DFT results

DFT (r2SCAN) predicts that carbon substituting for silicon with added hydrogen close to the interface of SiO2 with the (0001) and (000-1) faces of 4H-SiC (6.4 Å inside 4H-SiC from interface 2, SiO2/4H-SiC on the (000-1) C face) (remark: one site in one model; not checked against measurements) has a binding energy (positive if bound) relative to interstitial H 7.0 Å into the 4H-SiC (Fermi level at the CBM of 4H-SiC) of 0.90 eV.